DFT results

With HSEsol, we obtain for Sn2GeSi [I-42d] a theoretical smallest direct band-gap energy E_g,dir of 0.76 eV, a theoretical band-gap energy (incl. SOC) of 0.63 eV, a density of 5.17 g/cm^3 and a ΔE vs. competing phases of 90 meV/atom. With r2SCAN+rVV10, we obtain for CaCd4Te5 [P3m1, no. 156] a theoretical smallest direct band-gap energy E_g,dir of 1.34 eV. Calculations on Ba7YW8O32(100) surface [C2, no. 5] with r2SCAN meta-GGA yield a specific surface energy of 1.53 J/m^2. With HSE06 hybrid DFT, we obtain for KCd4Ga5S12 [P1, no. 1] a theoretical energy gap of 3.16 eV. Calculations on MgAs2O6(10-12) surface [P-31m, no. 162] with r2SCAN meta-GGA yield an ionization energy of 7.72 eV. Calculations on CdSiSb2 [I-42d, no. 122] with HSE06+D3 yield an average volume per atom of 28.8 Å³ per atom. With r2SCAN+rVV10, we obtain for LaMgPdSi2 [P4/nmm] a magnetization M of 0.00 μ_B/atom. Calculations on Ba2GaGeP [P21/m, no. 11] with r2SCAN meta-GGA yield a magnetization M of 0.00 μ_B/atom. With r2SCAN meta-GGA, we obtain for Sr3RhSn3 [C2/m, no. 12] an E_f of -0.73 eV/atom. Calculations on Ta3SiS6(0001) surface [P63/mcm, no. 193] with r2SCAN+rVV10 yield an E_vac − E_F of 5.16 eV. With r2SCAN+rVV10, we obtain for cubic perovskite SrNbO3(100) surface a specific surface energy of 1.65 J/m^2. Calculations on Ga16Ge8OS7 [P1, no. 1] (no spin) with r2SCANh yield an E_f of -0.41 eV/atom. Calculations on TiCuAl [Imma, no. 74] (elements: metals) with DFT (PBEsol) yield an energy cost of the most favourable interchange of two atoms of different species of 0.17 eV. With the study of adsorption in HSE06+D4 (starting from r2SCAN+rVV10's structures), we obtain for AgZnInTe3(010) surface [Cm, no. 8] a HSE06-D4 adsorption energy of CO of -0.35 eV. With HSE06 hybrid DFT, we obtain for Sn13O10F6 [C2/c, no. 15] a theoretical energy gap of 3.02 eV. With RPBE, we obtain for Ti4NbIn3(114) surface [I4/mmm, no. 139] (slab: large) an adsorption energy of atomic fluorine at the GGA-RPBE level of -2.20 eV.